clean Co(0001), reaction CoCp(CO)2 → Co(C5H5)(CO)* + CO* (CoCp(CO)2 = dicarbonyl(cyclopentadienyl)cobalt) at a full inhibitor layer of (dimethylamino)trimethylsilane (bound by SiMe3(NMe2) → SiC5H14N* + ½ H2; 2.0 per nm²), less one molecule per cell,, 1.47 nm² cell
functional: r2SCAN+rVV10
qB(reacting C, TS) from Bader charge analysis: 0.47 e

a-WO3 with 4.1 OH/nm² (W native oxide model), reaction O-H* + HfCl4 → O-HfCl3* + HCl at a full inhibitor layer of butylphosphonic acid (bound by BuPO3H2 + OH* → PC4H10O3* + H2O; 1.4 per nm²), less one molecule per cell,, 1.46 nm² cell
functional: HSE06-D3(BJ)//r2SCAN+rVV10
remark: not checked against measurements; one patch of a glass that a learned potential made
transition-state energy relative to the separated reactants: -0.57 eV
reaction barrier from the adsorbed state: 0.70 eV
transition-state energy difference between the inhibited and uninhibited surfaces (inhibited − uninhibited, each at its best site): 0.29 eV
final-state energy with products adsorbed, relative to reactants at infinite separation: -0.97 eV
energy of the separated products relative to the separated reactants: -0.95 eV